* gas-phase reaction Ti(OSiMe3)4 → Ti(OSiMe3)3 + OSiMe3: a collision-limit estimate on r2SCAN-D4//PBE0-D3(BJ) (remark: not checked against measurements) log10(k∞,max/s⁻¹) at 200 °C -31.7, log10(k∞,max/s⁻¹) at 300 °C -22.2, log10(k∞,max/s⁻¹) at 400 °C -15.5
* gas-phase reaction Si(NMe2)3(Me-amd) → Si(NMe2)3 + Me-amd, Me-amd: N,N'-dimethylacetamidinato: a collision-limit estimate on PBE0-D3(BJ) (remark: not checked against measurements) log10(k∞,max/s⁻¹) at 200 °C -21.1, log10(k∞,max/s⁻¹) at 300 °C -13.7, log10(k∞,max/s⁻¹) at 400 °C -8.5